Calculations on the reaction [C5H4N]H* + HfCl4 → [C5H4N]HfCl3* + HCl at a full inhibitor layer of pyridine (bound by pyridine → C5H4N* + H*; 2.0 per nm²) on amorphous MoO3 with 4.1 OH per nm² (a model of molybdenum's native oxide) (1.46 nm² cell) with HSE06-D3(BJ)//r2SCAN+rVV10 (remark: not checked against measurements; from a constrained structure, not a true saddle; its electronic state is in doubt; one patch of a glass that a learned potential made) yield an activation barrier (from the adsorbed state) of 2.93 eV.

With ωB97M-V//r2SCAN+rVV10, we obtain for the reaction Ru(chd)(CO)2* + H2 → RuH(CO)2(chd·H)* (and then RuC8H10O2 leaves to the gas) on amorphous Al$_{2}$O$_{3}$ surface with 7.2 OH per nm², after dissociative adsorption Ru(chd)(CO)$_{3}$ → Ru(chd)(CO)$_{2}$* + CO (1.11 nm² surface unit cell) (remark: not checked against measurements; one patch of a glass that a learned potential made; the saddle covers only part of the step; the saddle may be that of another motion; the slab has a lower form) an activation barrier (from the adsorbed state) of 0.82 eV and a transition-state energy (relative to the separated reactants) of 0.69 eV.